Simulation summary

With HSE06 hybrid DFT, we obtain for Ca2YAuO6 (space group Fm-3m, cubic) (remark: doubtful) an electron effective mass m* of 0.46 m_e.
With HSE06 hybrid DFT, we obtain for SrZrBi2O8 (space group C2/m, monoclinic) an electron effective mass m* of 0.29 m_e.
With DFT (PBEsol), we obtain for MgSc2HfO6 (space group R3) (remark: doubtful) an electron effective mass m* of 2.12 m_e.
With DFT-LDA, we obtain for Mg3Al2O6 (space group R3m) an electron effective mass m* of 0.34 m_e.
Calculations on AgKH2 (space group R3m, rhombohedral) with vdW-DF3-opt2 yield an electron effective mass m* of 0.40 m_e.
With PBEsol+D3(BJ), we obtain for BaCaOS (space group P63mc) an electron effective mass m* of 0.35 m_e.
With r2SCAN meta-GGA, we obtain for Cs3Ag2AuCl6 (space group C2/m, monoclinic) an electron effective mass m* of 0.69 m_e.
Calculations on ScPbIO6 (space group P312, trigonal) with WC yield an electron effective mass m* of 0.57 m_e.